Simulation summary

compound	symmetry	functional	remark	result
Y$_{4}$GaC$_{2}$Bi	No. 187	DFT (r2SCAN)	-	V$_{zz}$(Ga) -21.7 ×10²¹ V/m²; Ga quadrupolar asymmetry parameter η$_{Q}$ 0.00; magnitude of e²qQ/h at the Ga site 89.6 MHz; highest ν$_{NQR}$(Ga) 44.8 MHz; V$_{zz}$(C) 0.48 ×10²¹ V/m²; C quadrupolar asymmetry parameter η$_{Q}$ 0.00
MnAg$_{2}$SrS$_{4}$	No. 121	DFT (r2SCAN)	metallic, and in good metals electrons carry most of the heat	K/G 3.28; longitudinal wave speed c$_{L}$ 3.84 km s⁻¹; speed of sound (transverse waves) 1.79 km s⁻¹; average acoustic velocity 2.01 km s⁻¹; θ$_{Debye}$ 215 K; minimum lattice thermal conductivity 0.53 W/mK
Ir₃MnY₂	P6₃/mmc	r2SCAN with spin–orbit coupling	-	Y orbital moment for magnetization along the c axis -0.003 Bohr magnetons; Mn orbital moment for magnetization along the c axis 0.013 Bohr magnetons; Ir orbital moment for magnetization along the c axis -0.012 Bohr magnetons; orbital magnetic moment of yttrium with spins along [120] -0.004 Bohr magnetons; orbital magnetic moment of manganese with spins along [120] 0.070 Bohr magnetons; orbital magnetic moment of iridium with spins along [120] -0.004 Bohr magnetons
Ba$_{6}$Ge$_{2}$I$_{3}$Cl	No. 12	r2SCAN+rVV10	-	V$_{zz}$(Ge) 2.24 ×10²¹ V/m²; Ge quadrupolar asymmetry parameter η$_{Q}$ 0.57; magnitude of e²qQ/h at the Ge site 10.6 MHz; highest ν$_{NQR}$(Ge) 1.72 MHz; V$_{zz}$(Cl) -2.14 ×10²¹ V/m²; Cl quadrupolar asymmetry parameter η$_{Q}$ 0.18
C$_{21}$H$_{14}$INO$_{2}$S	No. 2	r2SCAN+rVV10	-	nearest-neighbour bond length d(C–H) 1.08 Å; nearest-neighbour bond length d(C–N) 1.30 Å; NN C–C separation 1.35 Å; nearest-neighbour bond length d(O–S) 1.44 Å; nearest-neighbour bond length d(C–I) 2.11 Å
MnNi4Au	F-43m	DFT (r2SCAN)	-	log-log slope of magnetic moment versus volume 0.51; bulk modulus of elasticity 178 GPa
AuZr$_{2}$O	No. 63	DFT (r2SCAN)	-	interband part of Im ε(ω) at a photon energy of 0.5 eV 41; interband part of Im ε(ω) at a photon energy of 0.75 eV 36; interband part of Im ε(ω) at a photon energy of 1 eV 34; interband part of Im ε(ω) at a photon energy of 1.25 eV 34; interband part of Im ε(ω) at a photon energy of 1.5 eV 37; interband part of Im ε(ω) at a photon energy of 2 eV 21
ZnAu$_{2}$Pd	No. 139	DFT (r2SCAN)	-	absorption cross section per unit volume of a small sphere in water from 400 to 700 nm 23 μm²/μm³; absorption cross section per unit volume of a small sphere in water from 700 to 1350 nm 4.6 μm²/μm³